DFT results

Compound & Symmetry & Case & Method & Remark & Result & experimental value \\
\hline
BiHf9Si5 & Amm2 & middle one of the dopant pairs & r2SCAN & - & DOS near E_F (about ±0.4 eV) 0.554 states/eV per atom; pair interaction energy (negative = attractive) -0.311 eV & - \\
Rh5Ge3 & Pbam & (100) surface, 13.5 Å film & r2SCAN+D3(BJ)-ATM & - & workfunction 4.5 eV & - \\
AcBaO2I & I4mm & - & r2SCAN & - & calculated band gap E_g 3.8 eV & - \\
PdF3 & P321 & - & r2SCAN & doubtful: it includes the strain energy of another functional's geometry & formation enthalpy -1.3 eV per atom & Pd2F6 (R-3): formation enthalpy -967.4 kJ/mol (298.15 K, fluorine bomb calorimetry) \\
Hf3S4Te2 & C2/m & - & r2SCAN+D3(BJ) & - & DOS near E_F (about ±0.2 eV) 0.098 states/eV per atom & - \\
quaternary Heusler GaCoFeCr & F-43m & Ni replacing Cr (Ni_Cr), substituted fraction x = 1/8 & r2SCAN & doubtful: the cells may be in different spin or electronic states, so their differences needn't come from the stated change & unit-cell parameter a 5.727 Å; average distance from the impurity site to the 8 nearest atoms 2.464 Å; per-atom volume change ΔV/V_0 -2.367 % & - \\
HfTiSi & Pnma & - & LDA & doubtful: it includes the strain energy of another functional's geometry & formation enthalpy -0.7 eV per atom & - \\
rhombohedral Bi2Se3 & R-3m & K substituting for Bi, 1 in 14 & MGGAC & - & calculated largest eigenvalue gap in the neighborhood of the Fermi level 1.238 eV; calculated HOMO-LUMO energy gap ΔE_HL 0.029 eV & undoped Bi2Se3 (tetradymite, R-3m): band gap 0.27 eV (298 K) \\
MnNi3 & P63/mmc & Cd substituting for Mn, 1 in 6 & AM05 & doubtful: it includes the strain energy of another functional's geometry & substitutional energy 0.8 eV & - \\
Al2Ti5C3 MAX phase & - & vanadium replacing Al, substituted fraction x = 1/8 & PBEsol & - & DOS near E_F (about ±0.4 eV) 0.458 states/eV per atom; spin polarisation of the electronic states near the Fermi level 5.40 %; net magnetic moment of the simulation cell (spin only) 2.018 μ_B; maximum atom-resolved spin moment 1.464 μ_B & - \\
AcCsS2 & R-3m & - & SevenNet-l3i5 (machine-learned potential) & - & average volume per atom 36 Å3/atom & - \\
MnScF5 & C2/c & - & r2SCAN+rVV10 & - & maximum atom-resolved spin moment 4.348 μ_B & - \\